Computed values

At the PBE0-D3(BJ)/SMD//B3LYP-D4 with no outer waters level, the aqueous equilibrium [NbO(OH)4(H2O)]⁻ + C4H6O6 ⇌ [NbO(C4H4O6)(OH)2]⁻ + 3 H2O (ligand, in any protonation state: L-tartrate) (remark: not checked against measurements, and ωB97M-V/SMD's mean absolute error on binding constants is 8.1 log units) shows a common logarithm of the reaction equilibrium constant at 25 °C of 14.0.
At the ωB97M-V//ωB97X-D3(BJ) level, gaseous GeMe3(NMe2) (name: (dimethylamino)trimethylgermane) (remark: not checked against measurements) shows a first vertical ionization energy of 7.85 eV and an ionization energy (adiabatic) of 7.22 eV.
According to rev-vdW-DF2, the reaction Hf(NH)Cl3* → HfNCl3* + H* on Hf/N-terminated HfN(100) (remark: the program warned about an electronic state) has a length of the breaking N-H bond in the transition state of 1.56 Å, an abs(ν_imag) at the TS, rigid slab of 1376 cm-1, a transition-state net Bader charge of the adsorbate of -1.53 e and a ZPE difference between transition state and initial state of -0.14 eV.
At the DLPNO-CCSD(T)/CBS//B3LYP-D4 plus ωB97M-V/SMD solvation with no outer waters level, the aqueous equilibrium [Ga(H2O)6]³⁺ + F⁻ ⇌ [GaF(H2O)5]²⁺ + H2O (remark: the same calculation in ωB97M-V/SMD missed its lab check; the method's mean absolute error on like measurements is 9.5 log units) shows a log10 of the association constant at 25 °C of 25.7.
At the r2SCAN level, the (111) ISF in fcc Cu₀.₉₁₇Au₀.₀₈₃ solid solution with random site occupancy (unsegregated) (remark: rough) shows an expansion normal to the fault plane of 0.02 Å.
At the HSE06-D3(BJ)//r²SCAN+rVV10 with a ωB97M-V cluster correction level, the etch step (*O)3Si(NH2) + HF(g) + NH3(g) → (*O)2SiF(NH2) + *OH + NH3(g) (HF breaking the Si-O back bond, with NH3 as the proton's relay) on α-cristobalite SiO2(101) with 4.9 NH2 per nm² (1.63 nm² surface cell) (remark: r2SCAN+rVV10 missed its lab check on barriers; the surface is metastable, as it has a lower form) shows an E_act (adsorbed reactants → TS) of 1.00 eV, a ΔE‡ measured from the separated reactants of -0.15 eV and a reverse activation energy from an intermediate of 0.14 eV.
According to r²SCAN with semicore states, an In atom (bonded to 6 O at 2.12 to 2.39 Å) in amorphous ternary oxide containing indium and gallium in a mole ratio of 1 to 1 (no defects, quench #2) (remark: such values missed their lab check, which had only other elements; a learned potential made the glass; the sign means little, as η is near 1) has a quadrupole coupling constant C_Q of ¹¹⁵In of 226 MHz.
At the r²SCAN-D4//ωB97X-D3(BJ) level, the gas-phase dissociative electron attachment e⁻ + ZnEtCl → ZnCl + C2H5⁻ (remark: not checked against measurements) shows a reaction threshold energy from thermochemistry at 0 K of 3.17 eV.
At the rev-vdW-DF2 level, the (011) orthorhombic Rh₂Si surface [Pnma, no. 62] (outer planes as cut: Rh2/Si2/Si2/Rh2 at depths of 0.0/0.1/1.1/1.3 Å, axes: 5.5 × 3.9 × 7.4 Å) (remark: not checked against measurements) shows an E_vac − EF of 4.63 eV.
At the r2SCAN level, O_i defect in amorphous In-Ga-Zn oxide, cation ratio In:Ga:Zn = 5:1:3 (settles as a peroxide anion when the defect charge is 0, O coordination 1.87 Å (Ga) and 2.20 Å (In), partner O coordination 1.98 and 2.07 Å (both Zn)) (remark: a learned potential made the glass; not checked against measurements, and a related check on crystals missed; a single hole may be bound too weakly; one site in one model) shows a charge-state transition level (0/−) under the CBM of 0.43 eV, a charge-state transition level (−/2−) under the CBM of 0.41 eV, a charge-state transition level (0/−) referenced to the VBM of 0.65 eV and a charge-state transition level (−/2−) referenced to the VBM of 0.66 eV.
According to rev-vdW-DF2, the reaction RuO4(g) + 4/5 Si2H6(g) → Ru(s) + 8/5 SiO(g) + 12/5 H2O(g) (remark: this method missed its lab check, putting depositions too far uphill) has a reaction energy (electronic) of -4.40 eV, a reaction free energy ΔG(T = 200 °C, pi = 1 bar for each gas) of -5.65 eV, a reaction free energy ΔG(T = 300 °C, pi = 1 bar for each gas) of -5.97 eV and a reaction free energy ΔG(T = 400 °C, pi = 1 bar for each gas) of -6.29 eV.
According to B2GP-PLYP-D3(BJ)//ωB97X-D3(BJ), gaseous TeCl4 (name: tellurium tetrachloride) has an EA_ad of 3.34 eV.